How well do first-principles methods describe Mg(ClO4)2·2H2O (C2/m)?

### Formation energy
| source | value | notes |
|---|---|---|
| r²SCAN+rVV10 | -0.785 eV/atom | calculated |
| r²SCAN+D3 | -0.769 eV/atom | calculated |
| measured | -1218.2 kJ/mol for Mg(ClO4)2(H2O)2, or -0.74269 eV/atom | formation enthalpy, 298 K |
| measured | -1216.3 kJ/mol for Mg(ClO4)2(H2O)2, or -0.74154 eV/atom | formation enthalpy |
| measured | -1218.7 kJ/mol for Mg(ClO4)2(H2O)2, or -0.743 eV/atom | formation enthalpy |
| measured | -291.3 kcal/mol for Mg(ClO4)2(H2O)2, or -0.7431 eV/atom | formation enthalpy, 298 K |